First-principles data

Within HSE, rhombohedral MgIn₂SiO₆ (space group R3) is found to have a calculated band gap of 4.06 eV.